crystal	method	remark	result
largely disordered NiPb gate electrode on a-HfO2, with 7 interfacial O atoms per nm²	r²SCAN with HSE06 band edges	a learned potential made the glass; doubtful	hole barrier 3.156 eV
AlInAs2 (100) [zincblende (110)]/Cu2O (110) heterojunction	r²SCAN+rVV10 with HSE06 band edges	-	valence offset (film less substrate) 0.42 eV; conduction offset (film less substrate) -0.13 eV
TaB2/Ge (110) stack	r²SCAN with HSE06 band edges	this method failed its lab check	electron barrier 0.44 eV; hole barrier 0.21 eV
Pm-3m PdCu3(111) on Pmmn TaNi3(100)	r²SCAN+rVV10	-	work of separation 4.39 J/m²; shortest distance across 2.51 Å; contact potential -0.01 eV